Li2In2Ta3NbN8 (C222) was studied in DFT (PBE) (remark: doubtful: it includes the strain energy of another functional's geometry), where its enthalpy of mixing ΔH<sub>mix</sub> from the I-4m2 end members LiInTa<sub>2</sub>N<sub>4</sub> and LiInNb<sub>2</sub>N<sub>4</sub> equals -13.38 meV atom⁻¹.
Within WC, LiInTaNbN<sub>4</sub> (F222) (remark: doubtful: it includes the strain energy of another functional's geometry) is found to have an enthalpy of mixing ΔH<sub>mix</sub> from the I-4m2 end members LiInTa<sub>2</sub>N<sub>4</sub> and LiInNb<sub>2</sub>N<sub>4</sub> of -6.426 meV atom⁻¹.